[PBEsol on HSE06 geometries] gallium nitride, Pt_i, charge +3, spin 1/2, about C1 symmetry, nucleus: N with 4 Ga at 1.98 to 2.03 Å and 1 Pt at 2.37 Å, 2.37 Å from the atom with the most spin (remark: this charge is never the stable one): isotropic ¹⁴N hfcc = 37.6 MHz, nitrogen-14 anisotropic hyperfine parameter (A∥ − a)/2 = 7.36 MHz, ¹⁴N nuclear quadrupole coupling constant = 1.09 MHz, local spin population from Voronoi analysis = 0.154 electrons
[HSE] h-BN [P63/mmc], C on N's site next to a vacancy of N, at the measured lattice, charge +1, spin 1/2, about Cs symmetry, nucleus: N with 3 B at 1.41 to 1.49 Å, 2.5 Å from the atom with the most spin: isotropic ¹⁴N hfcc = 2.02 MHz, nitrogen-14 anisotropic hyperfine parameter (A∥ − a)/2 = 3.10 MHz, ¹⁴N nuclear quadrupole coupling constant = -0.69 MHz, electric field gradient asymmetry parameter = 0.09, local spin population from Voronoi analysis = 0.057 electrons, spin-up minus spin-down s occupation in the atom's PAW sphere = 0.001 electrons
[HSE] beta-silicon nitride, Rh_i, charge +2, spin 1/2, about Ci symmetry, nucleus: N with 3 Si at 1.78 to 1.80 Å and 1 Rh at 2.29 Å, 2.29 Å from the atom with the most spin, mean of 2 alike, the lower in isotropic coupling's size of 2 such: isotropic ¹⁴N hfcc = 3.07 MHz, nitrogen-14 anisotropic hyperfine parameter (A∥ − a)/2 = 0.52 MHz, local spin population from Voronoi analysis = 0.004 electrons, spin-up minus spin-down s occupation in the atom's PAW sphere = 0.001 electrons, atomic p spin population ρp (PAW sphere) = 0.002 electrons
[DD-PBE0 on HSE06 geometries] wurtzite AlN [P63mc], Ga on Al's site next to a vacancy of Al, charge -2, spin 1/2, about Cs symmetry, nucleus: N with 2 Al at 1.86 Å and 1 Ga at 1.92 Å, with the most spin: isotropic ¹⁴N hfcc = 32.7 MHz, nitrogen-14 anisotropic hyperfine parameter (A∥ − a)/2 = 37.4 MHz, ¹⁴N nuclear quadrupole coupling constant = 4.95 MHz, local spin population from Voronoi analysis = 0.816 electrons